Q: What does TASK on r²SCAN geometries give for β-Ga$_2$O$_3$:V (C2/m, [V] = 6.3×10²⁰ cm⁻³, on 1.67% of Ga sites) (neutral dopant in a periodic supercell, site coordinated by 6 O, undoped r2SCAN lattice parameters, without SOC) (remark: not checked against measurements)?
A: The mean energy of the second-lowest minority-spin V d level in the conduction band relative to the VBM is 6.38 eV, the onset of the second-lowest minority-spin V-d level in the conduction band above E$_{VBM}$ is 6.18 eV, the top of the second-lowest minority-spin d level of V in the conduction band relative to E$_V$ is 6.63 eV, the vanadium (V) d level filling, second-lowest minority-spin level in the conduction band is 0.0 % and the localisation on V of the next-to-lowest minority-spin V d level in the conduction band is 67 %.